crystal  symmetry  case  theory  result
TiSeTe  -  two-dimensional structure  DFT (PBEsol)  average nearest-neighbor distance 2.597 Å; geometric thickness (center to center of the outermost atoms) 3.292 Å; a-axis length 3.565 Å; ⟨d⟩ from the Ti site to its 6 NNs 2.640 Å
orthorhombic AgAuSe  #62  keeping the AgTlSe lattice  DFT (PBE)  average nearest-neighbor distance 2.552 Å; ⟨d⟩ from the Au site to its 14 NNs 3.631 Å
ScTeCl  -  two-dimensional structure, uniaxially strained by +2% along a shortest lattice vector, transverse dimensions unchanged  r2SCAN meta-GGA  average nearest-neighbor distance 2.456 Å; geometric thickness (center to center of the outermost atoms) 5.921 Å; shortest Sc nearest-neighbour distance 2.264 Å; largest Sc–ligand distance in the first coordination shell 2.264 Å
triclinic ScAlGa6O12  #1  (001) biaxial strain, ε∥ = +1.5%, ε⊥ = 0  DFT (PBE)  average nearest-neighbor distance 1.894 Å; shortest Ga nearest-neighbour distance 1.868 Å; largest Ga–ligand distance in the first coordination shell 2.339 Å
antimony(III) sulfide (Sb2S3)  -  two-dimensional structure, keeping the Sb2Se3 lattice  DFT (PBE)  average nearest-neighbor distance 2.544 Å; geometric thickness (center to center of the outermost atoms) 5.097 Å; average distance from the S site to its first coordination shell 2.801 Å
monoclinic W3Ru  #10  +3.6% shear deformation between [010] and [100]  r2SCAN meta-GGA  average nearest-neighbor distance 2.675 Å; shortest Ru nearest-neighbour distance 2.701 Å; largest Ru–ligand distance in the first coordination shell 2.749 Å
ordered Hf0.5Zr0.5Se5  -  two-dimensional structure, isotropic in-plane strain of -0.5%  DFT-LDA  average nearest-neighbor distance 2.532 Å; geometric thickness (center to center of the outermost atoms) 5.038 Å; shortest Hf nearest-neighbour distance 2.670 Å; largest Hf–ligand distance in the first coordination shell 2.701 Å
L10 MnPd  -  +5.4% shear deformation between [100] and [001]  DFT (PBE)  average nearest-neighbor distance 2.665 Å; shortest Mn nearest-neighbour distance 2.665 Å; largest Mn–ligand distance in the first coordination shell 2.843 Å
MnFe2PdB2  Cmm2  on the lattice of MnFe2CoB2  DFT (PBEsol)  average nearest-neighbor distance 2.095 Å; ⟨d⟩ from the Pd site to its 15 NNs 2.491 Å
BiSbSe3  -  two-dimensional structure  DFT (PBE)  average nearest-neighbor distance 2.863 Å; geometric thickness (center to center of the outermost atoms) 6.998 Å; a-axis length 4.123 Å; unit-cell edge length b 7.155 Å; average distance from the Se site to its first coordination shell 2.955 Å
TiO2  P42/mnm  on the lattice of SnO2  DFT (PBE)  average nearest-neighbor distance 2.070 Å; ⟨d⟩ from the Ti site to its 6 NNs 2.088 Å
NaCl-type silver(I) chloride  -  (001) biaxial strain, ε∥ = +2%, ε⊥ = 0  DFT-LDA  average nearest-neighbor distance 2.679 Å; shortest Ag nearest-neighbour distance 2.679 Å; largest Ag–ligand distance in the first coordination shell 2.733 Å
monoclinic Co3Ni3P2As4  #8  (010) biaxial strain, ε∥ = +1.6%, ε⊥ = 0  DFT (PBEsol)  average nearest-neighbor distance 2.252 Å; shortest As nearest-neighbour distance 2.269 Å; largest As–ligand distance in the first coordination shell 2.483 Å
cubic potassium cadmium fluoride  -  -  r2SCAN meta-GGA  average nearest-neighbor distance 2.381 Å; a-axis length 4.399 Å; ⟨d⟩ from the Cd site to its 6 NNs 2.199 Å
tetragonal BaMnSb2  #139  (100) biaxial strain, ε∥ = +2.4%, ε⊥ = 0  DFT (PBEsol)  average nearest-neighbor distance 3.024 Å; shortest Mn nearest-neighbour distance 2.702 Å; largest Mn–ligand distance in the first coordination shell 2.717 Å
AuP  -  two-dimensional structure  DFT (PBEsol)  average nearest-neighbor distance 2.444 Å; geometric thickness (center to center of the outermost atoms) 2.116 Å; a-axis length 4.405 Å; ⟨d⟩ from the Au site to its 4 NNs 2.444 Å
half-Heusler DyPtBi  -  (001) biaxial strain, ε∥ = +1%, ε⊥ = 0  DFT (PBE)  average nearest-neighbor distance 2.955 Å; shortest Dy nearest-neighbour distance 2.955 Å; largest Dy–ligand distance in the first coordination shell 2.955 Å
monoclinic ordered In0.75Ga0.25S  #8  keeping the In3GaSe4 lattice  PBE+D3(BJ)  average nearest-neighbor distance 2.505 Å; ⟨d⟩ from the S site to its 3 NNs 2.538 Å
monoclinic diarsenic trisulfide (As2S3)  #12  keeping the As2Se3 lattice  PBE+D3(BJ)  average nearest-neighbor distance 2.394 Å; average distance from the S site to its first coordination shell 2.622 Å
Hg2ZnSSe2  Cm  on the lattice of Cd2ZnSSe2  DFT (PBE)  average nearest-neighbor distance 2.468 Å; ⟨d⟩ from the Hg site to its 4 NNs 2.646 Å
orthorhombic HfV3O8  #47  (001) biaxial strain, ε∥ = +4.5%, ε⊥ = 0  DFT (PBEsol)  average nearest-neighbor distance 1.996 Å; shortest V nearest-neighbour distance 1.944 Å; largest V–ligand distance in the first coordination shell 2.126 Å
SnSSe  -  two-dimensional structure  DFT (PBEsol)  average nearest-neighbor distance 2.626 Å; geometric thickness (center to center of the outermost atoms) 3.063 Å; a-axis length 3.724 Å; ⟨d⟩ from the Sn site to its 6 NNs 2.640 Å
orthorhombic Al3B4N6P  #44  (100) biaxial strain, ε∥ = +3%, ε⊥ = 0  DFT (PBE)  average nearest-neighbor distance 1.732 Å; shortest B nearest-neighbour distance 1.635 Å; largest B–ligand distance in the first coordination shell 1.742 Å
rhombohedral ordered Cd0.5Zn0.5O  #160  keeping the MgZnO2 lattice  DFT (PBEsol)  average nearest-neighbor distance 1.923 Å; ⟨d⟩ from the Cd site to its 4 NNs 2.072 Å
trigonal YSc2In3N6  #156  (0001) biaxial strain, ε∥ = +2%, ε⊥ = 0  DFT (PBEsol)  average nearest-neighbor distance 2.335 Å; shortest Sc nearest-neighbour distance 2.288 Å; largest Sc–ligand distance in the first coordination shell 2.323 Å
orthorhombic PtPd3Ni2Si3  #38  ε = +3% along [100], all other strain components zero  DFT (PBEsol)  average nearest-neighbor distance 2.371 Å; shortest Ni nearest-neighbour distance 2.308 Å; largest Ni–ligand distance in the first coordination shell 2.385 Å
Ge3Si3N8  P-6  +3% uniaxial strain along [0001], other dimensions held  DFT (PBEsol)  average nearest-neighbor distance 1.779 Å; shortest Ge nearest-neighbour distance 1.837 Å; largest Ge–ligand distance in the first coordination shell 1.864 Å
cubic HfNi2  #227  keeping the HfZn2 lattice  DFT (PBEsol)  average nearest-neighbor distance 2.704 Å; ⟨d⟩ from the Ni site to its 6 NNs 2.556 Å
monoclinic TiTaAl2  #12  ε = +1.5% along [010], all other strain components zero  r2SCAN meta-GGA  average nearest-neighbor distance 2.829 Å; shortest Ta nearest-neighbour distance 2.827 Å; largest Ta–ligand distance in the first coordination shell 2.890 Å
orthorhombic Ag3Cu3Sn2  #38  (010) biaxial strain, ε∥ = +2%, ε⊥ = 0  DFT (PBE)  average nearest-neighbor distance 2.774 Å; shortest Cu nearest-neighbour distance 2.630 Å; largest Cu–ligand distance in the first coordination shell 3.264 Å
GeBi2Se2Te2  -  sheet, +2% uniaxial strain in its plane, at right angles to a shortest lattice vector  DFT (PBE)  average nearest-neighbor distance 2.951 Å; geometric thickness (center to center of the outermost atoms) 10.77 Å; shortest Se nearest-neighbour distance 2.900 Å; largest Se–ligand distance in the first coordination shell 3.302 Å; in-plane transverse strain -0.547 %
rhombohedral Cd2TiSnO6  #146  (0001) biaxial strain, ε∥ = +2%, ε⊥ = 0  DFT (PBEsol)  average nearest-neighbor distance 2.049 Å; shortest Ti nearest-neighbour distance 1.926 Å; largest Ti–ligand distance in the first coordination shell 2.096 Å